Calculated properties

At the HSE06 on r²SCAN+rVV10 geometries level, antipolar orthorhombic (Pbca) Hf0.5Zr0.5O2 with Er on 6.25% of the cation sites and compensating vacancies on 1.56% of the O sites (clamped to the polar phase's (001) plane at -2% biaxial strain, in its own lowest orientation, one quasi-random Hf15Zr15Er2O63 cell) (remark: not checked against measurements; 4f levels left out) shows a calculated band gap (counting any defect levels) of 5.06 eV.
At the optB88-vdW//rev-vdW-DF2 level, SiH₃OC(CH₃)(CHC(CH₃)(O))* → SiH₂OC(CH₃)(CHC(CH₃)(O))* + H* on Ir(100) (remark: not checked against measurements; a lower, chelated state may have been missed) shows a reaction energy (each species adsorbed separately) of -1.89 eV.
At the r²SCAN on HSE06 geometries level, Mo on Ga's site in β-Ga2O3 (C2/m) (charge 0, spin 3/2, on the Ga site with 6 O at a mean 2.00 Å, about Cs symmetry, nucleus: O with 2 Ga at 1.82 Å and 1 Mo at 2.06 Å, 2.06 Å from the atom with the most spin) (remark: in a test radical the isotropic part was over 25% off the all-electron value) shows an isotropic ¹⁷O hyperfine coupling a of -2.28 MHz and an axial ¹⁷O hyperfine coupling b (A∥ = a + 2b) of -1.80 MHz.
According to DFT-HSE06, a •C≡Si3 center with F added close to the interface of Al₂O₃ with (0001)-oriented 4H-SiC (1.0 Å into the 4H-SiC from interface 2, the C face, (000-1), of 4H-SiC against Al2O3) (remark: one site in one model; a metastable level; a lower structure may be missing; the passivant doesn't stay bonded at the defect; the defect moves or rebonds away from this site; involves a charge that breaks a bond of the interface's own; the carrier is trapped on other atoms nearby; its depth differs with its charge; this method missed its lab check) has a transition level above valence band of 4H-SiC (-1/-2) of 1.02 eV.
At the level of a collision-limit estimate on ωB97M(2)//PBE0-D3(BJ), the gas-phase reaction NbF5(PH3) → NbF5 + PH3 (remark: not checked against measurements) shows a log10 of an upper bound on the high-pressure rate constant in s⁻¹ (200 °C) of 11.2, a log10 of an upper bound on the high-pressure rate constant in s⁻¹ (300 °C) of 12.2 and a log10 of an upper bound on the high-pressure rate constant in s⁻¹ (400 °C) of 12.8.
At the DD-r²SCAN level, the complex formed by substitutional indium on the tin site and substitutional aluminum on the tin site (In_Sn–Al_Sn) in rutile SnO₂ (P4₂/mnm) (in its lowest form at each charge) (remark: the supercell may bias an open shell's anisotropy; not checked against measurements) shows a lowest principal value of the elastic dipole (positive if it expands the crystal) (charge -1, Fermi level at the valence band top) of -6.3 eV, a middle principal value of the elastic dipole (positive if it expands the crystal) (charge -1, Fermi level at the valence band top) of -5.7 eV and a highest principal value of the elastic dipole (positive if it expands the crystal) (charge -1, Fermi level at the valence band top) of 0.9 eV.
According to ωB97X-D3(BJ), the gas-phase reaction Ru(cyclo[CHCHCHCHN])(EtCp) + Si(NH2)4 → Ru(cyclo[CHCHCHCHN])(NHSi(NH2)3) + EtCpH (second reactant: a molecular model of an amino group; surface modeled: silicon nitride; EtCpH: 1-ethylcyclopentadiene) (remark: the new group bends back onto the metal, which a surface may not allow) has a Ru-N distance (new bond in the first product) of 1.95 Å, a Ru-N Mayer bond order (new bond in the first product) of 0.73 and a Hirshfeld charge on the Ru in the first product of 0.32 e.
According to DFT-HSE06, O-vacancy defect near the interface between Al₂O₃ and In₀.₅Ga₀.₅As(110) (0.3 Å into the amorphous Al2O3 from interface 1, the upper (110) face of In0.5Ga0.5As against Al2O3, at a site bonded to 2 Al + 1 Ga, Fermi level at the VBM of In0.5Ga0.5As, against O2 molecules) (remark: one site in one model; includes a wider rearrangement of the stack; not converged with the cell's size; not checked against measurements) has a formation energy (charge 0) of 3.72 eV.
According to DFT-r2SCAN, an O atom (bonded to 4 In; 3.03 Å from the defect) at an O vacancy holding one H (charge +1; as H on metal; the missing O was bonded to 3 In; nearest metals In at 2.0 Å, In at 2.3 Å, In at 2.3 Å, Zn at 3.0 Å and In at 3.4 Å) in amorphous In-Zn oxide (In:Zn = 5:1) (remark: not checked against measurements; a learned potential made the glass; without the cell's charged background, about 0.2 eV higher per unit of positive charge; with the core hole its sign may differ) has an initial-state O 1s binding-energy shift (relative to its element's mean in the defect-free film) of 0.67 eV and an initial-state O 1s binding-energy shift (relative to the same atom without the defect) of 0.20 eV.
According to PBE0-D3(BJ)/SMD//B3LYP-D4 with no outer waters, the formation of [Hf(C₂O₄)₃(H₂O)₂]²⁻ from [Hf(C₂O₄)₂(OH)₂(H₂O)]²⁻ and C₂H₂O₄ in aqueous solution with release of H₂O (ligand, in any protonation state: oxalate) (remark: not checked against measurements, and ωB97M-V/SMD's mean absolute error on binding constants is 9.3 log units) has a log10 of the equilibrium constant at 25 °C of 13.7.
According to r²SCAN with half a core hole, an O atom (of a hydroxyl; neighbours Ga at 1.88 Å (which has 4 O), In at 2.23 Å (6 O); H at 0.992 Å; 0.99 Å from the defect) at interstitial H (charge +1; as a hydroxyl; nearest metals Ga at 2.5 Å, Ga at 2.5 Å, In at 2.8 Å, In at 2.8 Å and Ga at 3.2 Å) in InGaZnO₄ in the amorphous phase (remark: such values missed their lab check; a learned potential made the glass; includes a lasting rearrangement of the glass) has a shift of the onset of the O K-edge absorption (relative to the same atom without the defect) of 2.16 eV and a shift of the centroid of the O K-edge absorption (relative to the same atom without the defect) of 1.64 eV.
According to optB88-vdW//rev-vdW-DF2, the reaction Ni(iPr-amd)2* → Ni(CH3CH(CH3)NC(CH3)NC(CH3)CH3)(iPr-amd)* + H* on Al/Ni-terminated NiAl(110) precovered with 8.5 H per nm² (1.64 nm² cell, iPr-amd: N,N'-diisopropylacetamidinate) (remark: the same calculation in rev-vdW-DF2 missed its lab check on clean surfaces' barriers; the barrier may be far too high, as the path may not begin at the reactant's lowest pose; the surface itself rearranges; the clean surface was searched harder than the layer) has an energy of the transition state less that on the clean surface, both relative to the gas of 0.02 eV.
According to r²SCAN + T-matrix and Boltzmann transport, substitutional magnesium on the hafnium site (Mg_Hf) in monoclinic HfO₂ (P2₁/c) (charge +1, 1 unpaired electron, no free-carrier scattering, 1e20 defects/cm³) (remark: this method missed its lab check on dopants that give free carriers; the defect's scattering is probably a little low; leaves out scattering by the defect's spin or reorientation; the host's anharmonic force constants fit less well than usual; rough, as a distortion around the defect is nearly unstable) has a mean phonon-defect scattering rate (1.5 THz) of 30 ns⁻¹, a mean phonon-defect scattering rate (2 THz) of 130 ns⁻¹, a mean phonon-defect scattering rate (3 THz) of 89 ns⁻¹, a mean phonon-defect scattering rate (4 THz) of 120 ns⁻¹, a mean phonon-defect scattering rate (6 THz) of 140 ns⁻¹ and a mean phonon-defect scattering rate (8 THz) of 150 ns⁻¹.
At the r²SCAN-D4//ωB97X-D3(BJ) level, the gas-phase protolysis HfCl3F + HF → HfCl2F2 + HCl (remark: the same calculation in ωB97M-V missed its lab check on activation energies) shows an activation enthalpy at 298 K (from separated reactants, singlet path) of -21.7 kJ/mol.
At the G0W0@ωB97X-D3(BJ)//ωB97X-D3(BJ) level, gaseous MoCl3(NEtMe) (name: trichloro(ethylmethylamido)molybdenum) (remark: not checked against measurements) shows a binding energy of occupied level 19 (counted from the highest, with levels of like energy grouped) of 16.8 eV, a binding energy of occupied level 20 (counted from the highest, with levels of like energy grouped) of 17.1 eV, a binding energy of occupied level 21 (counted from the highest, with levels of like energy grouped) of 20.5 eV, a binding energy of occupied level 22 (counted from the highest, with levels of like energy grouped) of 22.4 eV, a binding energy of occupied level 23 (counted from the highest, with levels of like energy grouped) of 24.2 eV and a binding energy of occupied level 24 (counted from the highest, with levels of like energy grouped) of 24.2 eV.
At the ωB97M-V/SMD//B3LYP-D4 level, aqueous H₂O₂ oxidation, with HF participating, of the Ge–Si bond in a cluster mimicking SiGe (Ge(OH)₃-SiH₃) (3 further explicit waters, etchant at 1 mol/L, its parts already together, an alternative to the lowest path found, multistep oxidation) (remark: this method missed its lab check; rough, as a constrained structure stands in for a saddle; ωB97M-V's barriers for Ge and SiGe are far above those from measured etch rates) shows a Gibbs energy barrier at 25 °C (largest rise from the reactants or any minimum reached first) of 89.1 kJ/mol.
According to r²SCAN+rVV10, the etch step (*N)2(*NH)SiF + HCl(g) → (*N)(*NH)SiClF + *NH (HCl breaking the Si-N back bond (to *N)) on β-Si₃N₄(0001) (F: 6.0 nm⁻², NH: 6.0 nm⁻²) (1.50 nm² cell) (remark: the saddle covers only a later part of the step) has a Si-Cl distance at the transition state (a bond that the reaction forms) of 2.13 Å, a N-H distance at the transition state (a bond that the reaction forms) of 1.02 Å, a Cl-H distance at the transition state (a bond that the reaction breaks) of 3.83 Å and a Si-N distance at the transition state (a bond that the reaction breaks) of 2.48 Å.
According to RPBE//rev-vdW-DF2, the bond-breaking step CH₃CH₂I* → CH₂CH₂I* + hydrogen adatom on molybdenum (110) with a preadsorbed PF₃ density of 3.6 nm⁻² (1.12 nm² cell) (remark: any barrier to entering the layer is left out; the saddle is mainly another motion than the bond's breaking; further bonds break past the saddle) has an energy of the transition state relative to the gas-phase reactant of -0.12 eV.
According to r²SCAN+rVV10, the band of the rock of CH3 bonded to Si (the 2nd highest in wavenumber of 3 such; 2 modes per cell) at the reacting site before the step O-SiMe3* + Al2Me6 → O-Al2Me5* + SiMe4 (earlier: SiMe3(NMe2) binds at O-H and loses NMe2 as HNMe2) on hydroxylated α-Al2O3(0001), with 15.3 bridging OH per nm² (1.4 nm² cell) (remark: not checked against measurements) has an infrared intensity (per cell, field normal to the surface) of 2.9 km/mol.
At the RPBE//r²SCAN+rVV10 level, the etch step (*Ge)2(*GeH)Ge• + CH2F2(g) → (*Ge)2(*GeH)GeF + CH2F(g) (the dangling bond taking F from CH2F2) on H/Ge(100)-(2×1) with H-Ge-Ge-H dimers (1.28 nm² cell) (remark: r2SCAN+rVV10 missed its lab check on barriers; semilocal DFT tends to lower or remove radicals' barriers) shows an activation barrier (from the adsorbed state) of 1.07 eV, a transition-state energy (relative to the separated reactants) of 1.22 eV, a reverse barrier (from the adsorbed products) of 0.64 eV and an overall barrier (largest rise from any state to a later one, desorption included) of 1.22 eV.
At the harmonic transition-state theory on RPBE//rev-vdW-DF2 level, the reaction Co(iPr-dad)2* → Co(CH3CH(CH3)NCHCNCH(CH3)CH3)(iPr-dad)* + H* on Co/Si-terminated CoSi(100) precovered with 2.6 CH3 per nm² (1.56 nm² cell, iPr-dad: 1,4-diisopropyl-1,4-diazabutadiene) (remark: any barrier to entering the layer is left out; may be too fast, as any rise to the separated fragments isn't counted) shows a log10 of the reaction probability per collision from the gas (300 °C, if the layer doesn't block it) of -21.1.
At the HSE06 on r²SCAN geometries level, a Ga atom (bonded to 4 O at 1.82 to 1.90 Å) in amorphous multicomponent oxide with In, Ga and Zn cations in a mole ratio of 2:1:3 (defect-free, quenched sample 4) (remark: such values missed their lab check; a learned potential made the glass; the sign means little, as η is near 1) shows a quadrupole coupling C_Q of ⁷¹Ga of 14.7 MHz.
At the ωB97M-V/C-PCM//B3LYP-D4 level, the reaction in which H₂O₂ in water oxidizes the gallium–phosphorus bond of the GaP model cluster Ga(OH)₂(H₂O)-PH₂ (3 further explicit waters, etchant at 1 mol/L, multistep oxidation) (remark: this method missed its lab check; probably too high, as this functional overestimates saddles with a long O-O bond; includes the metal's uptake of water; the metal may hold too few waters) shows a Gibbs energy of the third transition state relative to the separated reactants (P-O forms, Ga-P breaks, O-O breaks and H transfer, 25 °C) of 83.0 kJ/mol.
According to PBEsol ΔSCF on HSE06 geometries, a Si atom (bonded to 3 O at 1.61 to 1.62 Å and 1 Cl at 2.03 Å; bonded to the added Cl; 3.7 Å into the amorphous SiO2 from the interface) at an O dangling bond (backed by one Si) with Cl in place of the O (charge 0; 5.5 Å into the amorphous SiO2 from the interface) in a stack of Si(001) with an overlayer of SiO₂ (model 3) (remark: atoms' shifts narrowly missed their lab check; one small model of the interface; the frozen core made Si's shifts 12% too large in test molecules; includes this model's interface dipole) has a core-level Si 2p binding-energy shift (relative to the mean line inside the Si without the defect) of 3.90 eV, an initial-state part of the Si 2p shift (relative to the mean line inside the Si without the defect) of 1.72 eV and a final-state (screening) part of the Si 2p shift (relative to the mean line inside the Si without the defect) of 2.18 eV.